V_O in amorphous In-Ga-Zn-O (In:Ga:Zn = 3:2:1 at. ratio), 174-atom sample no. 7 by HSE06 + transition-state theory with r2SCAN prefactors (remark: a learned potential made the glass; not checked against measurements) => log10 D (cm²/s) at 100 °C, q = +2 -16.4, log10 D (cm²/s) at 200 °C, q = +2 -13.3, log10 D (cm²/s) at 300 °C, q = +2 -11.3, log10 D (cm²/s) at 400 °C, q = +2 -10.0
gas-phase dissociation PH2(tBu) → PH(tBu) + H by ωB97M-V//ωB97X-D3(BJ) (remark: not checked against measurements) => 0 K bond dissociation energy 3.48 eV
Cu2Al3 (P-3m1) by r2SCAN (remark: not checked against measurements) => Schottky formation energy per f.u. (isolated vacancies) 2.01 eV, antisite pair formation energy (non-interacting defects) 1.73 eV, Cu Frenkel defect formation energy per pair, non-interacting limit 0.69 eV, Al Frenkel defect formation energy per pair, non-interacting limit 1.95 eV
tetragonal ZrO2 (P42/nmc), erbium on the zirconium site by r2SCAN (remark: this charge state isn't settled) => net atomic charge of Er from Bader analysis, defect charge state +1 2.22 e
methylated amorphous SiO2 (a model of SiOCH), with 2.8 Si-CH3 and 1.4 OH per nm², reaction OH* + HexSH → C6H13S* + H2O (HexSH = hexanethiol), 1.45 nm² cell by r2SCAN+rVV10 (remark: one patch of a glass that a learned potential made; the slab may have a lower form) => dTS(H–O) of the bond formed in the reaction 1.11 Å, dTS(Si–S) of the bond formed in the reaction 2.39 Å, dTS(S–H) of the bond cleaved in the reaction 1.77 Å, dTS(Si–O) of the bond cleaved in the reaction 1.81 Å, lower bound for the imaginary normal-mode frequency of the first-order saddle point 557 cm⁻¹, zero-point energy correction to the transition-state energy relative to the separated reactants -0.01 eV
gaseous WFCl3, name: trichlorofluorotungsten by B2GP-PLYP-D3(BJ)//ωB97X-D3(BJ) (remark: the singlet is spin-contaminated, so the true gap is probably about twice this) => relative electronic energy of the singlet (triplet = 0) 0.33 eV
near-interface O vacancy in HfO2/Si(001), 0.3 Å into the amorphous HfO2 from interface 1, the upper (001) face of Si against HfO2, total charge +1, reaction: H in the O vacancy → the vacancy + H on a nearby anion by HISS (remark: one path at one site in one model; not checked against measurements) => ΔE‡ (forward) 2.30 eV, back-reaction barrier, Eb,rev 2.39 eV, EFS − EIS -0.09 eV
cubic V (Im-3m), C–vacancy complex, vacancies in equilibrium, under 1 bar each of CH4 and H2, if no compound forms by r2SCAN (remark: not checked against measurements; run without spin, though r2SCAN would give the crystal moments) => base-10 logarithm of the solid solubility of carbon at 100 °C in atoms per matrix atom -19.7, base-10 logarithm of the solid solubility of carbon at 400 °C in atoms per matrix atom -8.0, base-10 logarithm of the solid solubility of carbon at 800 °C in atoms per matrix atom -2.4
OH-terminated amorphous InGaZnO4 (6.9 OH nm⁻²), C atom (in C5HF6O2; bonded to O and 2 C; one of 2 alike) of reacted hexafluoroacetylacetone (enol) (split into C5HF6O2 (on Ga) and H (on O)), coverage 0.86 per nm² by PBEsol ΔSCF on r2SCAN+rVV10 geometries (remark: not checked against measurements; one small patch, and a learned potential made the glass; the surface is metastable, as it has a lower form; other products may be lower; less sure, as electrons probably drifted into a level that the hole pulls down) => C 1s binding energy shift relative to C bonded to O and 2 C in gas-phase Hhfac (heavy-atom neighbors at 1.23, 1.43 and 1.54 Å) -1.99 eV
cubic TiN (Fm-3m), interstitial boron (B_{i}) diffusion, under 1 bar each of B2H6 and H2, as if the solution stayed dilute and no compound formed by r2SCAN+rVV10 + harmonic transition-state theory on rescaled r2SCAN geometries and vibrations (remark: not checked against measurements) => base-10 logarithm of the permeability in atoms per meter per second at 100 °C -57.6, base-10 logarithm of the permeability in atoms per meter per second at 400 °C -19.6, base-10 logarithm of the permeability in atoms per meter per second at 800 °C -1.9
Cl-terminated Si(100)-(2×1) (one Cl per dimer atom), one impact of a neutral 25 eV H atom, incident along the normal, on a line that passes 1.91 Å from Si 1.2 Å below the top and 0.14 Å from Si 2.5 Å below the top, slab at 0 K, at the moment of the greatest force on the projectile by r2SCAN+rVV10 on r2SCAN geometries (remark: not checked against measurements; the pseudopotentials make the closest collision's repulsion too low; one trajectory, not a mean) => relative potential energy (reference: substrate at rest, projectile far from the surface) 23.06 eV
gas-phase dissociative electron attachment e⁻ + CoCl2(NCMe) → CoCl(NCMe)⁻ (rearranged) + Cl, NCMe: acetonitrile by ωB97M-V//ωB97X-D3(BJ) (remark: not checked against measurements; a ground state's spin is unsure) => 0 K thermochemical limit for the reaction 2.76 eV